Simulation summary

When H at an interstitial site (H_{i}) in hexagonal GaIr3Mo3 [P63/m, No. 176] is calculated with r2SCAN+rVV10, the binding energy for single-H insertion is -0.46 eV, the ΔV on adding one H atom is 2.5 Å^3 and the net spin moment change of the simulation cell after inserting one hydrogen atom is 0.00 Bohr magnetons. We ran r²SCAN on H at an interstitial site (H_{i}) in orthorhombic SnGa2BeAs4 [Pmn21, No. 31] and found that its binding energy for single-H insertion is -1.57 eV, its ΔV on adding one H atom is 6.6 Å^3 and its net spin moment change of the simulation cell after inserting one hydrogen atom is 1 Bohr magnetons. We ran r²SCAN on H at an interstitial site (H_{i}) in rhombohedral AlPmO3 [R-3c, No. 167] (remark: 4f moments left out) and found that its binding energy for single-H insertion is -3.59 eV, its ΔV on adding one H atom is 4.4 Å^3 and its net spin moment change of the simulation cell after inserting one hydrogen atom is 1 Bohr magnetons. We ran BEEF-vdW on H at an interstitial site (H_{i}) in cubic Mg6YNd [P-43m, No. 215] (remark: 4f moments left out) and found that its binding energy for single-H insertion is 0.82 eV, its ΔV on adding one H atom is 1.3 Å^3 and its net spin moment change of the simulation cell after inserting one hydrogen atom is 0.00 Bohr magnetons. When interstitial H in Ti4VN5 [P63/mmc] is calculated with r²SCAN, the binding energy for single-H insertion is -1.55 eV, the ΔV on adding one H atom is 2.9 Å^3 and the net spin moment change of the simulation cell after inserting one hydrogen atom is 1.12 Bohr magnetons. When interstitial H in BaHf2Al20 [Fd-3m] is calculated with r²SCAN, the binding energy for single-H insertion is -0.13 eV, the ΔV on adding one H atom is 4.6 Å^3 and the net spin moment change of the simulation cell after inserting one hydrogen atom is 0.00 Bohr magnetons. We ran r²SCAN on H at an interstitial site (H_{i}) in hexagonal Ni6GeP2 [P-62m, No. 189] and found that its binding energy for single-H insertion is -0.87 eV, its ΔV on adding one H atom is 10.0 Å^3 and its net spin moment change of the simulation cell after inserting one hydrogen atom is 0.00 Bohr magnetons. We ran r²SCAN on H at an interstitial site (H_{i}) in monoclinic SrB6O10 [P21, No. 4] and found that its binding energy for single-H insertion is -3.33 eV, its ΔV on adding one H atom is 6.3 Å^3 and its net spin moment change of the simulation cell after inserting one hydrogen atom is 1 Bohr magnetons. When H at an interstitial site (H_{i}) in tetragonal Ga5Ti2Ge [P4/nmm, No. 129] is calculated with r²SCAN, the binding energy for single-H insertion is -0.71 eV, the ΔV on adding one H atom is 3.1 Å^3 and the net spin moment change of the simulation cell after inserting one hydrogen atom is 0.00 Bohr magnetons. When H at an interstitial site (H_{i}) in cubic SnFe7 [Im-3m, No. 229] is calculated with r²SCAN (remark: in a cell of 8 atoms), the binding energy for single-H insertion is -0.04 eV and the ΔV on adding one H atom is 3.7 Å^3. We ran r²SCAN on H at an interstitial site (H_{i}) in chalcopyrite BeSiN2 and found that its binding energy for single-H insertion is -3.49 eV, its ΔV on adding one H atom is 2.6 Å^3 and its net spin moment change of the simulation cell after inserting one hydrogen atom is 1 Bohr magnetons. When H at an interstitial site (H_{i}) in tetragonal Ga4Ca [I4/mmm, No. 139] is calculated with r²SCAN (remark: in a cell of 10 atoms), the binding energy for single-H insertion is -0.68 eV and the ΔV on adding one H atom is 8.4 Å^3.